K4GaBr5 (I4), +3% biaxial strain in the (001) plane, other dimensions held; PET-MAD-S 1.6 (machine-learned potential); E_strained − E_unstrained: 6.923 meV atom⁻¹; mean biaxial stress (tension positive): 0.950 GPa